formula, symmetry, method, result
Cs4CaMg3F12, R-3m, DFT-r2SCAN, ρ 4.32 g cm⁻³; energy relative to the most stable decomposition products -11 meV atom⁻¹; atomization energy per atom 4.60 eV/atom
SrHgHf2O6, "R32, #155", DFT-r2SCAN, ρ 9.21 g cm⁻³; energy relative to the most stable decomposition products 56 meV atom⁻¹; atomization energy per atom 6.19 eV/atom
Cu2ZnGa2S5, C2221, DFT-r2SCAN, ρ 4.35 g cm⁻³; energy relative to the most stable decomposition products 2 meV atom⁻¹; atomization energy per atom 3.74 eV/atom
Cu3NbSe4, "P-42m, #111", vdW-DF-cx, ρ 5.89 g cm⁻³